Computed values

Within r²SCAN+U+rVV10, Fe2Sr3O5Br2 (I4/mmm, no. 139) is found to have a rms displacement along one axis at 298 K (Sr) of 0.093 Å, a rms displacement along one axis at 298 K (Fe) of 0.071 Å, a rms displacement along one axis at 298 K (O) of 0.098 Å and a rms displacement along one axis at 298 K (Br) of 0.101 Å.

Within r²SCAN+rVV10, BiSb7Te12 (C2/m, no. 12) is found to have a rms displacement along one axis at 298 K (Bi) of 0.129 Å, a rms displacement along one axis at 298 K (Sb) of 0.133 Å and a rms displacement along one axis at 298 K (Te) of 0.118 Å.

CaBaP4O12 (P21/c, no. 14) was studied in r²SCAN, where its rms displacement along one axis at 298 K (Ba) equals 0.100 Å, its rms displacement along one axis at 298 K (Ca) equals 0.095 Å, its rms displacement along one axis at 298 K (P) equals 0.089 Å and its rms displacement along one axis at 298 K (O) equals 0.118 Å.

Within r²SCAN, Sr2BN2F (Pnma, no. 62) is found to have a rms displacement along one axis at 298 K (Sr) of 0.095 Å, a rms displacement along one axis at 298 K (B) of 0.092 Å, a rms displacement along one axis at 298 K (N) of 0.111 Å and a rms displacement along one axis at 298 K (F) of 0.108 Å.

Within r²SCAN, MgCaGe (Pnma, no. 62) is found to have a rms displacement along one axis at 298 K (Ca) of 0.100 Å, a rms displacement along one axis at 298 K (Mg) of 0.098 Å and a rms displacement along one axis at 298 K (Ge) of 0.089 Å.

Within r²SCAN+U, HfCoF6 (R-3, no. 148) is found to have a rms displacement along one axis at 298 K (Co) of 0.091 Å, a rms displacement along one axis at 298 K (Hf) of 0.087 Å and a rms displacement along one axis at 298 K (F) of 0.134 Å.

Within r²SCAN, molybdenum phosphide (I41md, no. 109) is found to have a rms displacement along one axis at 298 K (Mo) of 0.053 Å and a rms displacement along one axis at 298 K (P) of 0.059 Å.

Within r²SCAN, Cs2ZrO3 (Cmcm) is found to have a rms displacement along one axis at 298 K (Cs) of 0.141 Å, a rms displacement along one axis at 298 K (Zr) of 0.092 Å and a rms displacement along one axis at 298 K (O) of 0.140 Å.

ordered In0.75Ga0.25Sb (P-43m, no. 215) was studied in r²SCAN+rVV10, where its rms displacement along one axis at 298 K (In) equals 0.122 Å, its rms displacement along one axis at 298 K (Ga) equals 0.118 Å and its rms displacement along one axis at 298 K (Sb) equals 0.111 Å.

Y5Pt2O12 (C2/m) was studied in r²SCAN, where its rms displacement along one axis at 298 K (Y) equals 0.064 Å, its rms displacement along one axis at 298 K (Pt) equals 0.053 Å and its rms displacement along one axis at 298 K (O) equals 0.075 Å.

Ga2Mg2Se3S2 (P-3m1, no. 164) was studied in r²SCAN+rVV10, where its rms displacement along one axis at 298 K (Mg) equals 0.111 Å, its rms displacement along one axis at 298 K (Ga) equals 0.102 Å, its rms displacement along one axis at 298 K (Se) equals 0.097 Å and its rms displacement along one axis at 298 K (S) equals 0.104 Å.

Within r²SCAN, inverse spinel CuGa2O4 (Imma) is found to have a rms displacement along one axis at 298 K (Cu) of 0.068 Å, a rms displacement along one axis at 298 K (Ga) of 0.062 Å and a rms displacement along one axis at 298 K (O) of 0.070 Å.

Within r²SCAN+rVV10, InBr3 (C2/m) is found to have a rms displacement along one axis at 298 K (In) of 0.145 Å and a rms displacement along one axis at 298 K (Br) of 0.157 Å.

Within r²SCAN, BaGe3 (P63/mmc) is found to have a rms displacement along one axis at 298 K (Ba) of 0.114 Å and a rms displacement along one axis at 298 K (Ge) of 0.118 Å.

Within r²SCAN, MnSn2 (I4/mcm) is found to have a rms displacement along one axis at 298 K (Mn) of 0.091 Å and a rms displacement along one axis at 298 K (Sn) of 0.104 Å.

ThLa2S5 (Pnma, no. 62) was studied in r²SCAN, where its rms displacement along one axis at 298 K (La) equals 0.086 Å, its rms displacement along one axis at 298 K (Th) equals 0.076 Å and its rms displacement along one axis at 298 K (S) equals 0.091 Å.

Within r²SCAN, Al4RhNi3 (P4/mmm, no. 123) is found to have a rms displacement along one axis at 298 K (Ni) of 0.078 Å, a rms displacement along one axis at 298 K (Rh) of 0.059 Å and a rms displacement along one axis at 298 K (Al) of 0.069 Å.

Within r²SCAN+rVV10, ZnBiO2F (P4mm, no. 99) is found to have a rms displacement along one axis at 298 K (Bi) of 0.087 Å, a rms displacement along one axis at 298 K (Zn) of 0.089 Å, a rms displacement along one axis at 298 K (O) of 0.096 Å and a rms displacement along one axis at 298 K (F) of 0.148 Å.

Within r²SCAN+rVV10, K2Mn3Te4 (Ibam) is found to have a rms displacement along one axis at 298 K (K) of 0.180 Å, a rms displacement along one axis at 298 K (Mn) of 0.136 Å and a rms displacement along one axis at 298 K (Te) of 0.138 Å.

ZrMgBa2S5 (Cmc21, no. 36) was studied in r²SCAN+rVV10, where its rms displacement along one axis at 298 K (Ba) equals 0.104 Å, its rms displacement along one axis at 298 K (Mg) equals 0.115 Å, its rms displacement along one axis at 298 K (Zr) equals 0.099 Å and its rms displacement along one axis at 298 K (S) equals 0.098 Å.

Within r²SCAN, alpha-PbO2-type germanium dioxide is found to have a rms displacement along one axis at 298 K (Ge) of 0.049 Å and a rms displacement along one axis at 298 K (O) of 0.059 Å.

Within r²SCAN, Pd5AgP (P4/mmm) is found to have a rms displacement along one axis at 298 K (Pd) of 0.083 Å, a rms displacement along one axis at 298 K (Ag) of 0.082 Å and a rms displacement along one axis at 298 K (P) of 0.079 Å.

Ba(OH)2·H2O (Pmc21, no. 26) was studied in r²SCAN+rVV10, where its rms displacement along one axis at 298 K (Ba) equals 0.106 Å, its rms displacement along one axis at 298 K (O) equals 0.137 Å and its rms displacement along one axis at 298 K (H) equals 0.183 Å.

antiperovskite Mn3SnN (Pm-3m) was studied in r²SCAN, where its rms displacement along one axis at 298 K (Mn) equals 0.081 Å, its rms displacement along one axis at 298 K (Sn) equals 0.073 Å and its rms displacement along one axis at 298 K (N) equals 0.075 Å.

Within r²SCAN+rVV10, AcHICl (R3m, no. 160) is found to have a rms displacement along one axis at 298 K (Ac) of 0.110 Å, a rms displacement along one axis at 298 K (H) of 0.170 Å, a rms displacement along one axis at 298 K (I) of 0.129 Å and a rms displacement along one axis at 298 K (Cl) of 0.130 Å.

BiAgSr3O6 (R-3c, no. 167) was studied in r²SCAN, where its rms displacement along one axis at 298 K (Ag) equals 0.149 Å, its rms displacement along one axis at 298 K (Sr) equals 0.088 Å, its rms displacement along one axis at 298 K (Bi) equals 0.065 Å and its rms displacement along one axis at 298 K (O) equals 0.102 Å.

Within r²SCAN, AlInMgO4 (P4122, no. 91) is found to have a rms displacement along one axis at 298 K (Mg) of 0.069 Å, a rms displacement along one axis at 298 K (In) of 0.063 Å, a rms displacement along one axis at 298 K (Al) of 0.062 Å and a rms displacement along one axis at 298 K (O) of 0.070 Å.

LaCuSe2 (P21/c) was studied in r²SCAN, where its rms displacement along one axis at 298 K (La) equals 0.091 Å, its rms displacement along one axis at 298 K (Cu) equals 0.132 Å and its rms displacement along one axis at 298 K (Se) equals 0.092 Å.

PdFe2MgO6 (R3, no. 146) was studied in r²SCAN+U, where its rms displacement along one axis at 298 K (Mg) equals 0.069 Å, its rms displacement along one axis at 298 K (Fe) equals 0.063 Å, its rms displacement along one axis at 298 K (Pd) equals 0.050 Å and its rms displacement along one axis at 298 K (O) equals 0.070 Å.

Within r²SCAN+rVV10, CuLaBaTe3 (P21/m, no. 11) is found to have a rms displacement along one axis at 298 K (Ba) of 0.116 Å, a rms displacement along one axis at 298 K (La) of 0.106 Å, a rms displacement along one axis at 298 K (Cu) of 0.216 Å and a rms displacement along one axis at 298 K (Te) of 0.126 Å.

Within r²SCAN+U, RbMnF4·H2O (C2/c, no. 15) is found to have a rms displacement along one axis at 298 K (Rb) of 0.156 Å, a rms displacement along one axis at 298 K (Mn) of 0.115 Å, a rms displacement along one axis at 298 K (O) of 0.155 Å, a rms displacement along one axis at 298 K (H) of 0.200 Å and a rms displacement along one axis at 298 K (F) of 0.156 Å.

Within r²SCAN+rVV10, C4H3AgN2O (P21/c, no. 14) is found to have a rms displacement along one axis at 298 K (Ag) of 0.165 Å, a rms displacement along one axis at 298 K (C) of 0.131 Å, a rms displacement along one axis at 298 K (O) of 0.166 Å, a rms displacement along one axis at 298 K (N) of 0.131 Å and a rms displacement along one axis at 298 K (H) of 0.196 Å.